Computed values

According to PET-MAD-S 1.6 (machine-learned potential), TiNbGe2Si2 (space group C2) (+0.8% biaxial strain in the (100) plane) has a total energy per atom referenced to zero strain of 1.954 meV atom⁻¹ and a ⟨σ∥⟩ (tension positive) of 2.574 GPa.

According to PET-OMat-S (machine-learned potential), LiFe6Ge4 (space group R-3m) (-0.75% biaxial strain in the (0001) plane) has a total energy per atom referenced to zero strain of 1.341 meV atom⁻¹ and a ⟨σ∥⟩ (tension positive) of -2.256 GPa.

At the PET-OMat-S (machine-learned potential) level, orthorhombic ZrHf₃O₈ (space group Amm2) (+0.8% [100] uniaxial strain) shows a total energy per atom referenced to zero strain of 0.476 meV atom⁻¹ and an applied uniaxial stress (σ > 0 for tension) of 1.739 GPa.

At the PET-OMAD-S (machine-learned potential) level, rhombohedral Nb₃Ta₃Ge₂ (space group R32) (+1.5% axial strain along [0001] at fixed cross-section) shows a total energy per atom referenced to zero strain of 2.842 meV atom⁻¹ and an applied uniaxial stress (σ > 0 for tension) of 3.562 GPa.

At the WC level, rhombohedral Al₂PAs (space group R3m) (ε_biax = +3.6% in the (0001) plane) shows a total energy per atom referenced to zero strain of 28.31 meV atom⁻¹ and a ⟨σ∥⟩ (tension positive) of 5.530 GPa.

According to DFT (PBE), AlGaAs2 (space group P-4m2) (-0.8% biaxial strain in the (001) plane) has a total energy per atom referenced to zero strain of 1.040 meV atom⁻¹ and a ⟨σ∥⟩ (tension positive) of -0.882 GPa.

According to DFT (PBEsol), tetragonal Li₃PS₄ (lithium thiophosphate) (space group I4̄2m) (+2% [110] uniaxial strain) has a total energy per atom referenced to zero strain of 0.603 meV atom⁻¹ and an applied uniaxial stress (σ > 0 for tension) of 0.494 GPa.

According to DFT (LDA), wurtzite SiGe (+2.4% axial strain along [112̄0] at fixed cross-section) has a total energy per atom referenced to zero strain of 6.331 meV atom⁻¹ and an applied uniaxial stress (σ > 0 for tension) of 4.021 GPa.

At the SevenNet-l3i5 (machine-learned potential) level, trigonal AgCo (space group P3m1) (ε_biax = -0.5% in the (0001) plane) shows a total energy per atom referenced to zero strain of 0.606 meV atom⁻¹ and a ⟨σ∥⟩ (tension positive) of -1.359 GPa.

At the GFN1-xTB (tight binding) level, B20 cobalt monosilicide (-3% axial strain along [001] at fixed cross-section) shows a total energy per atom referenced to zero strain of 11.44 meV atom⁻¹ and an applied uniaxial stress (σ > 0 for tension) of -11.22 GPa.

According to PET-OMAD-S (machine-learned potential), trigonal Mo₂W (space group P3̄m1) (+2.4% [0001] uniaxial strain) has a total energy per atom referenced to zero strain of 6.321 meV atom⁻¹ and an applied uniaxial stress (σ > 0 for tension) of 5.258 GPa.

At the DFT (PBE) level, monoclinic Bi₂Ba₂O₅ (space group P2₁/c) (ε_biax = +1.2% in the (001) plane) shows a total energy per atom referenced to zero strain of 1.490 meV atom⁻¹ and a ⟨σ∥⟩ (tension positive) of 1.137 GPa.

At the CHGNet 0.3.0 (machine-learned potential) level, La3In4Ge (space group I4/mcm) (+1.5% biaxial strain in the (110) plane) shows a total energy per atom referenced to zero strain of 1.665 meV atom⁻¹ and a ⟨σ∥⟩ (tension positive) of 0.615 GPa.

At the MACE-MPA-0 (machine-learned potential) level, HfNb5N6 (space group P-6m2) (+1.2% uniaxial strain along [11-20]) shows a total energy per atom referenced to zero strain of 2.205 meV atom⁻¹ and an applied uniaxial stress (σ > 0 for tension) of 5.348 GPa.

At the PET-OMAD-S (machine-learned potential) level, rhombohedral Zr₆CN₃ (space group R3) (+1.5% [0001] uniaxial strain) shows a total energy per atom referenced to zero strain of 3.336 meV atom⁻¹ and an applied uniaxial stress (σ > 0 for tension) of 4.695 GPa.

At the DFT (PBE) level, an isolated sheet of Re₂WS₃Se₃ (-1% in-plane biaxial strain) shows a total energy per atom referenced to zero strain of 2.501 meV atom⁻¹ and an average in-plane stress σ2D (+ tensile, − compressive) of -1.323 N/m.

According to SevenNet-l3i5 (machine-learned potential), an isolated sheet of SnGe₃Se₄ (-0.8% in-plane biaxial strain) has a total energy per atom referenced to zero strain of 0.735 meV atom⁻¹ and an average in-plane stress σ2D (+ tensile, − compressive) of -0.347 N/m.

At the MACE-MPA-0 (machine-learned potential) level, zinc-blende GaAs (space group F-43m) (+1.5% biaxial strain in the (110) plane) shows a total energy per atom referenced to zero strain of 4.163 meV atom⁻¹ and a ⟨σ∥⟩ (tension positive) of 1.831 GPa.

According to Stillinger-Weber (force field), monoclinic Zn₈Cd₂S₈TeSe (space group Pm) (-0.75% [100] uniaxial strain) has a total energy per atom referenced to zero strain of 0.390 meV atom⁻¹ and an applied uniaxial stress (σ > 0 for tension) of -0.758 GPa.

According to MACE-MPA-0 (machine-learned potential), rhombohedral PdRuSi₄ (space group R3̄m) (ε_biax = -1% in the (0001) plane) (remark: doubtful: it relaxed to a cell whose proportions differ from the given one's by over 8%) has a total energy per atom referenced to zero strain of 1.049 meV atom⁻¹ and a ⟨σ∥⟩ (tension positive) of -0.850 GPa.

At the MACE-MPA-0 (machine-learned potential) level, CaPt2Al9 (space group P6/mmm) (+2% biaxial strain in the (0001) plane, other dimensions held) shows a total energy per atom referenced to zero strain of 10.52 meV atom⁻¹ and a ⟨σ∥⟩ (tension positive) of 4.228 GPa.

At the non-SCC DFTB (tight binding) level, SiO2 (space group Ama2) (+2% biaxial strain in the (100) plane, other dimensions held) shows a total energy per atom referenced to zero strain of 2.647 meV atom⁻¹ and a ⟨σ∥⟩ (tension positive) of 1.511 GPa.

According to SevenNet-0+D3(BJ) (machine-learned potential), cubic CoGa₂O₄ (cobalt gallate) (space group Fd3̄m) (+2% axial strain along [110] at fixed cross-section) has a total energy per atom referenced to zero strain of 3.369 meV atom⁻¹ and an applied uniaxial stress (σ > 0 for tension) of 4.999 GPa.

According to SevenNet-0 (machine-learned potential), orthorhombic NiHfGeSi (space group Pmn2₁) (+2.4% biaxial strain in (010), no Poisson relaxation) (remark: doubtful: it relaxed to a cell whose proportions differ from the given one's by over 8%) has a total energy per atom referenced to zero strain of 16.62 meV atom⁻¹ and a ⟨σ∥⟩ (tension positive) of 6.518 GPa.

According to CHGNet 0.3.0 (machine-learned potential), orthorhombic VHfO₄ (space group Cmmm) (ε_biax = +3% in the (001) plane) has a total energy per atom referenced to zero strain of 18.17 meV atom⁻¹ and a ⟨σ∥⟩ (tension positive) of 7.979 GPa.

At the PET-OMAD-S (machine-learned potential) level, low-temperature lithium arsenate (+1.2% [001] uniaxial strain) shows a total energy per atom referenced to zero strain of 0.547 meV atom⁻¹ and an applied uniaxial stress (σ > 0 for tension) of 1.349 GPa.

At the MACE-MPA-0+D3(BJ) (machine-learned potential) level, trigonal Ga₃InSe₂S₂ (space group P3m1) (+3.6% biaxial strain in (101̄0), no Poisson relaxation) shows a total energy per atom referenced to zero strain of 14.68 meV atom⁻¹ and a ⟨σ∥⟩ (tension positive) of 2.283 GPa.

According to DFT (PBE), a sheet of PbHfNP (-3% biaxial strain in its plane) (remark: doubtful) has a total energy per atom referenced to zero strain of 10.32 meV atom⁻¹ and an average in-plane stress σ2D (+ tensile, − compressive) of -1.850 N/m.

At the PET-MAD-S 1.6 (machine-learned potential) level, tetragonal PbCdCs₂Br₆ (space group P4/mmm) (ε_biax = +3% in the (100) plane) shows a total energy per atom referenced to zero strain of 10.30 meV atom⁻¹ and a ⟨σ∥⟩ (tension positive) of 1.350 GPa.

At the Tersoff (force field) level, 27R-SiC (space group R3m) (+1.5% uniaxial strain along [1-100], other dimensions held) shows a total energy per atom referenced to zero strain of 3.471 meV atom⁻¹ and an applied uniaxial stress (σ > 0 for tension) of 7.099 GPa.

According to MACE-MPA-0 (machine-learned potential), orthorhombic NiCoTi₂Si₂ (space group Amm2) (ε_biax = +1.5% in the (010) plane) has a total energy per atom referenced to zero strain of 4.798 meV atom⁻¹ and a ⟨σ∥⟩ (tension positive) of 3.835 GPa.

At the SevenNet-l3i5 (machine-learned potential) level, monoclinic AlLiK₈P₄ (space group C2/m) (ε_biax = +0.5% in the (010) plane) shows a total energy per atom referenced to zero strain of 0.147 meV atom⁻¹ and a ⟨σ∥⟩ (tension positive) of 0.126 GPa.